First-principles data

amorphous phase of In-Ga-Zn-O with 4:1:1 cation stoichiometry, O atom (neighbours In at 2.07 Å (which has 5 O), In at 2.10 Å (5 O), In at 2.12 Å (4 O), In at 2.53 Å (6 O); 2.79 Å from the defect) at an O vacancy holding two H (charge 0; as two H on metals; the missing O was bonded to 4 In; nearest metals In at 2.2 Å, In at 2.2 Å, In at 2.2 Å, In at 2.3 Å and In at 3.7 Å)
functional: DFT (r2SCAN)
remark: not checked against measurements; a learned potential made the glass; includes a lasting rearrangement of the glass; with the core hole its sign may differ
O 1s BE shift (initial state only) vs. mean O BE of the defect-free film: 0.09 eV
initial-state O 1s core-level binding energy shift relative to the same atom in the defect-free structure: -0.62 eV

β-gallium(III) oxide, La-for-Ga substitution, Ga_oct site, q = 0
functional: PBEsol (partly with r2SCAN force constants) + T-matrix
remark: not checked against measurements
resonant frequency of phonon–defect scattering: 1.3 THz

ordered Hf₀.₅Zr₀.₅O₂ (space group Pc), Pt-for-Hf substitution, polar orthorhombic phase, Hf and Zr in alternate (001) planes, charge -2, atom: O with 1 Pt at 1.98 Å, 1 Hf at 2.07 Å and 1 Zr at 2.12 Å, 2.0 Å from the defect
functional: PBEsol ΔSCF on r2SCAN geometries
remark: such values missed their lab check
O 1s XPS chemical shift vs. the equivalent site in the defect-free crystal: 0.06 eV
ΔEB(O 1s) relative to the perfect-crystal O site average: -0.17 eV

gaseous P(NEt2)3
functional: PBE0-D3(BJ)
molecular dipole moment: 1.10 D
orbital energy of the HOMO: -5.45 eV
calculated E_gap (HOMO-LUMO): 5.23 eV
zero-point vibrational energy (ZPVE): 1105.5 kJ mol⁻¹
standard molar entropy at 298 K: 626 J/(mol K)
harmonic wavenumber of the most intense infrared absorption: 3124 cm⁻¹

low quartz (silicon dioxide), H interstitial paired with a S-for-O substitution, charge -1, atom: S with 2 Si at 2.02 to 2.40 Å, part of the defect
functional: HSE06 ΔSCF on r2SCAN geometries
remark: such values missed their lab check, which had only other elements
S 2p core-level shift with respect to S_O in the 0 charge state: -2.56 eV

isolated Ag adatom at the B-type step (triangular microfacet) on Cu(111)
functional: transition-state theory on PBEsol with r2SCAN+rVV10's prefactor
remark: the same calculation in r2SCAN+rVV10 missed its lab check on barriers; only a scale, as the barrier is under 3 kT
single-path rate of terrace migration by hopping at 25 °C: 2.2e+11 s⁻¹
single-path rate of terrace migration by hopping at 100 °C: 3.1e+11 s⁻¹
single-path rate of terrace migration by hopping at 250 °C: 4.6e+11 s⁻¹
single-path rate of terrace migration by hopping at 400 °C: 5.7e+11 s⁻¹

aluminum arsenide, interstitial P (Pᵢ) diffusion, path: the lowest for long-range travel, charge -1
functional: hybrid DFT (HSE06)
remark: not checked against measurements
lowest principal value of the elastic dipole difference, saddle point minus orientation-averaged ground state (positive = expansive): -6.6 eV
intermediate principal value of the saddle-point elastic dipole tensor relative to the orientation-averaged ground state (positive = expansive): -1.3 eV
max. principal value of the migration dipole tensor, transition state minus orientational average of the ground state (> 0 for expansion): 9.0 eV

oxygen vacancy in amorphous Ga–Zn–O (Ga:Zn = 1:5), S7 (150-atom structural model)
functional: DD-PBE0 + transition-state theory with r2SCAN prefactors
remark: a learned potential made the glass; not checked against measurements; corrected for the glass's own relaxation
log10 D (cm²/s) at 100 °C, q = +2: -21.9
log10 D (cm²/s) at 200 °C, q = +2: -17.6
log10 D (cm²/s) at 300 °C, q = +2: -14.8
log10 D (cm²/s) at 400 °C, q = +2: -12.8